First-principles data

Ni<sub>4</sub>Au<sub>2</sub>Si<sub>7</sub> (C2/m)
functional: r2SCAN+SOC
calculated band gap: 0.00 eV

BaNiGa<sub>2</sub> (11-20) surface (R-3m), film thickness 8.3 Å
functional: DFT (PBEsol)
calculated band gap: 0.00 eV

Rb<sub>2</sub>LiRhH<sub>6</sub> (P-3m1), neutral V<sub>Li</sub> defect, 60-atom supercell, referenced to the pure elements
functional: HSE06 hybrid DFT
remark: doubtful: it includes the strain energy of another functional's geometry
formation enthalpy: 4.00 eV

Ru<sub>2</sub>CuO<sub>6</sub> (P4<sub>2</sub>/mnm), neutral Cu<sub>Ru</sub> defect, 36-atom supercell, referenced to the pure elements
functional: HSE06 hybrid DFT
remark: doubtful: it includes the strain energy of another functional's geometry
formation enthalpy: 3.52 eV

La<sub>2</sub>CrO<sub>6</sub> (001) surface (C2/c), film thickness 12.0 Å
functional: DFT (PBEsol)
E<sub>surf</sub>: 0.65 J/m2

Zr4S7Se (Cm)
functional: r2SCAN meta-GGA
calculated minimum direct energy gap: 1.221 eV

RuAgCu<sub>2</sub> (11-20) surface (P3m1), film thickness 8.0 Å
functional: DFT (PBEsol)
⟨d<sub>NN</sub>⟩: 2.479 angstrom
slab thickness d between the centres of the outermost atoms: 7.114 angstrom
shortest interatomic contact: 2.399 angstrom

In<sub>2</sub>VO<sub>5</sub> (001) surface (Cmcm), film thickness 10.3 Å
functional: r2SCAN meta-GGA
magnetic moment: 0.12 μ_B/atom